| formula | space group | theory | C_abs/V of a small sphere in water (400–700 nm) [μm²/μm³] | C_abs/V of a small sphere in water (700–1350 nm) [μm²/μm³] |
|---|---|---|---|---|
| tetragonal Al5Ir4Fe | P4/mmm | DFT-r2SCAN | 16 | 7.2 |